Compound & Symmetry & Case & experiment & Theory & Remark & Result \\
\hline
metallic rhodium & - & slab cut parallel to the (311) plane, about 11 Å thick & - & r²SCAN & - & density of states within about 0.2 eV of the Fermi level 1.429 states/eV per atom \\
PtSSe & P21/m & sheet, 1 layer & - & optB88-vdW & - & formation energy -0.34 eV per atom \\
RuNi & R3̄m, no. 166 & point defect Vac_Ru×, 32-atom cell & - & LDA (VWN) & - & density of states within about 0.4 eV of the Fermi level 1.496 states/eV per atom \\
sphalerite zinc telluride(110) slab & - & 13.0 Å film & surface energy 0.56 J/m² ((110) face, fracture energy, fracture experiments) & PET-OMAD-S (machine-learned potential) & - & surface energy 0.32 J/m² \\
BiSbTe4 & C2/m & (010) surface, 9.2 Å film & - & r²SCAN & doubtful: it includes the strain energy of another functional's geometry & surface energy 0.12 J/m² \\
scheelite-type lead(II) tungstate & - & - & band gap 3.9 eV (scheelite) & HSE06@PBE & - & calculated band gap 4.64 eV \\
BaSr4 & R-3m & (0001) surface, 17.2 Å film & - & rev-vdW-DF2 & - & surface energy 0.40 J/m² \\
AlN & - & (110) film, about 11 Å thick, with B for the outermost Al & - & PBEsol & - & electron affinity 5.28 eV \\
ordered AlAs₀.₇₅Sb₀.₂₅ & R3m, no. 160 & - & - & PET-MAD-S 1.6+D3(BJ) (machine-learned potential) & - & elastic constant C44 32.51 GPa; Poisson's ratio (Hill average) 0.266; Vickers hardness (empirical estimate) 5.432 GPa; longitudinal speed of sound in a polycrystal 5.372 km/s; transverse speed of sound in a polycrystal 3.033 km/s; elastic Debye temperature 347.6 K \\
TiMo₂ & Fmmm, no. 69 & - & - & PBEsol & - & density of states within about 0.4 eV of the Fermi level 0.969 states/eV per atom \\
defect chalcopyrite manganese gallium sulfide & - & point defect Vac_Ga× (site 2 of 2), 35-atom cell, from the pure elements & - & PBEsol & - & formation energy 3.67 eV \\
CdInAlO₄ & Imma, no. 74 & point defect N_O (next to 1 Al, 1 Cd and 2 In), 1 in 16 & - & PBE & - & substitution energy 4.97 eV \\
orthorhombic calcium dichloride(010) slab & Pnnm, no. 58 & 6.5 Å film & - & HSE06@PBE & - & ionization potential 8.76 eV \\
ordered Mg₀.₇₅Zn₀.₂₅F₂ & Immm, no. 71 & point defect Vac_F× (site 2 of 3), 36-atom cell & - & PBE+D3 & - & net spin moment of the cell 1 μB; largest spin moment on one atom 0.709 μB \\
ScNbSi₄ & Amm2, no. 38 & - & - & PBE & doubtful & density of states within about 0.2 eV of the Fermi level 0.202 states/eV per atom \\
In4AlP2As3 & I-4m2 & (100) surface, 8.4 Å film & - & r2SCAN+D3(BJ) & doubtful: it includes the strain energy of another functional's geometry & surface energy 0.80 J/m² \\